First-principles data

According to DD-RSH-CAM, V on Cu's site in SrCuSbOSe2 (space group P21/m) has a (−4/−2) charge transition level above the VBM of 2.07 eV and a (−4/−2) charge transition level below the CBM of 0.04 eV.

According to DD-RSH-CAM, a Cu vacancy in Ca<sub>2</sub>CuZn<sub>2</sub>P<sub>3</sub> (space group No. 194) has a (−1/0) charge transition level above the VBM of 0.03 eV and a (−1/0) charge transition level below the CBM of 0.91 eV.

According to r²SCAN, interstitial Co in Zn<sub>20</sub>Sn<sub>20</sub>O<sub>60</sub> glass (at.%) (mean value for the sites sampled) (remark: the same calculation in HSE06 failed its lab check; a learned potential made the glass) has a (+3/+4) charge transition level above the VBM of -0.35 eV and a (+2/+3) charge transition level above the VBM of 0.55 eV.

At the r2SCAN with HSE06 band edges level, Co incorporated on the Sr sublattice in Sr<sub>2</sub>(CN<sub>2</sub>)Cl<sub>2</sub> (space group No. 12) (remark: further charges may be stable) shows a (−3/−2) charge transition level above the VBM of 5.34 eV and a (−3/−2) charge transition level below the CBM of 0.12 eV.